Formula, Functional, Remark, n-SBH [eV], p-SBH [eV]
Fm-3m Al(100) on F-43m BeSe(110), r2SCAN+rVV10 with HSE06 band edges, this method failed a lab check: a barrier's change between two metals on one substrate, 1.36, 1.97
orthorhombic Pd3Te2(010) contact to cubic ZnS(110), r2SCAN+rVV10 with HSE06 band edges, this method failed a lab check: a barrier's change between two metals on one substrate, 1.67, 1.74
body-centered cubic W(111) contact to hexagonal BN(0001), r2SCAN+rVV10 with HSE06 band edges, this method failed a lab check: a barrier's change between two metals on one substrate, 2.23, 3.29
TiSi2 contact to InAs(100), r2SCAN with HSE06 band edges, this method failed a lab check: a barrier's change between two contacts on one III–V crystal; this method failed a lab check: a barrier's change between two nitrides or other such compounds on Si or Ge, -0.467, 0.717